Computed values

According to r2SCAN+rVV10 with HSE06 band edges, a zirconium atom occupying a lanthanum lattice site in SrLaAsSe [R3m] (at the chemical potential limit most favorable to the defect) has a formation energy with Fermi level at valence band top (charge +1) of -0.21 eV and a formation energy with Fermi level at valence band top (charge 0) of 1.14 eV.
At the r2SCAN meta-GGA level, a (100) slab of calcium oxide (terminated by CaO over CaO, from the bulk band edges) shows an electron affinity of 0.20 eV. In the lab, CaO (Fm-3m) shows an electron affinity of 1 eV.